Simulation summary

## Pm-3m Sc3InN(111) on P63mc AlN(0001)B, fit 2
r2SCAN+rVV10 results
shortest distance across: 1.95 Å
interface dipole: 0.894 eV

## trigonal PtSe₂(0001) on top of NaCl-type KH(110)
r2SCAN+rVV10 results
shortest distance across: 3.02 Å
interface dipole: 1.38 eV

## 3C-Ag(111) on top of tetragonal GeO₂(100), lattice match 3
r2SCAN+rVV10 results
shortest distance across: 2.41 Å
interface dipole: -1.13 eV

## cubic Nb₃Pt(110) on top of cubic ZnS(110)
r2SCAN+rVV10 results
shortest distance across: 2.40 Å
interface dipole: -0.766 eV

## face-centered cubic Al(100) on top of cubic ZnGa₂O₄(100), lattice match 4
r2SCAN+rVV10 results
shortest distance across: 1.77 Å

## Pnma MoO3(100) on R-3c LaAlO3(01-12)
r2SCAN+rVV10 results
shortest distance across: 2.64 Å

## P6/mmm ThNi2(0001) on Fm-3m SrO(100), fit 2
r2SCAN+rVV10 results
shortest distance across: 1.93 Å
interface dipole: 3.09 eV

## P4/mmm FePt(001) on Fm-3m CaS(100)
r2SCAN+rVV10 results
shortest distance across: 2.83 Å
interface dipole: 1.89 eV

## Fm-3m Cu(111) on Fm-3m NaBr(100), fit 2
r2SCAN+rVV10 results
shortest distance across: 2.81 Å
interface dipole: 1.21 eV

## hexagonal Ti₂AlC(0001) on top of triclinic In₄Sn₃O₁₂(001)
r2SCAN+rVV10 results
shortest distance across: 1.98 Å
interface dipole: -0.209 eV

## Fm-3m Pt(111) on P3121 GaAsO4(01-12)
r2SCAN+rVV10 results
shortest distance across: 2.02 Å

## P4/mbm V3B2(100) on P-31m BaSb2O6(11-20)
r2SCAN+rVV10 results
shortest distance across: 1.89 Å
interface dipole: -0.353 eV

## hexagonal Cd(0001) on top of antifluorite Be₂C(111)
r2SCAN+rVV10 results
shortest distance across: 2.83 Å
interface dipole: 0.775 eV

## orthorhombic Zr₂Se(100) on top of cubic ZnS(110)
r2SCAN+rVV10 results
shortest distance across: 2.52 Å
interface dipole: -0.501 eV

## P6/mmm AlB2(10-11) on I4/mmm SnF4(001)
r2SCAN+rVV10 results
shortest distance across: 1.69 Å
interface dipole: -2.43 eV

## orthorhombic RuB₂(110) on top of cubic ZnS(100)
r2SCAN+rVV10 results
shortest distance across: 1.78 Å
interface dipole: -0.977 eV

## hexagonal YSi₂(101̄0) on top of cubic NaCl(100)
r2SCAN+rVV10 results
shortest distance across: 3.05 Å
interface dipole: 0.464 eV

## trigonal GeO₂(101̄0) on top of wurtzite-derived Zn₂PN₃(100)
r2SCAN+rVV10 results
shortest distance across: 1.85 Å

## Fm-3m CaS(100) on Cmc21 SrBi2Ta2O9(100)
r2SCAN+rVV10 results
shortest distance across: 2.27 Å
interface dipole: -1.73 eV

## I4/mmm In(101) on I4/mmm Sr3Ti2O7(001)
r2SCAN+rVV10 results
shortest distance across: 2.34 Å
interface dipole: 2.32 eV

## hexagonal Zn(0001) on top of orthorhombic AlGaN₂(010) [wurtzite (10-10)]
r2SCAN+rVV10 results
shortest distance across: 1.98 Å
interface dipole: -0.231 eV

## bct In(110) on top of orthorhombic Cs₂P₃(111)
r2SCAN+rVV10 results
shortest distance across: 2.81 Å
interface dipole: 1.83 eV

## hexagonal LaCu₂(101̄1) on top of orthorhombic AlGaN₂(110) [wurtzite (10-10)], lattice match 2
r2SCAN+rVV10 results
shortest distance across: 2.32 Å
interface dipole: -1.53 eV

## orthorhombic Ni₂Si(100) on top of cubic CuI(110)
r2SCAN+rVV10 results
shortest distance across: 2.30 Å
interface dipole: 0.149 eV